Calculated properties

crystal	case	theory	remark	net per-cycle Rh growth at 100 °C [atoms/nm²]
three-step thermal ALD of Rh on Rh(111) using MeCpRh(CHD), then O2, then H2	doses: 10 Pa for 2 s then 100 Pa for 10 s then 100 Pa for 10 s, with 5 s purges, chd: 1,3-cyclohexadiene	a mean-field microkinetic model on r²SCAN+rVV10//rev-vdW-DF2 (worse than guessing on published processes)	this model missed its lab check; the model has no sink for the precursor's carbon, so any that stays limits growth; the slab's lower magnetic state isn't used; no growth of Rh, with solid C favoured; that may be false, as this functional puts deposition too far uphill	0.011